First-principles data

Cs3KS2 in P-4m2, #115, neutral potassium vacancy, 24-atom cell by GGA-PBEsol => total magnetic moment per cell 0.969 μ_B, maximum local spin moment 0.149 μ_B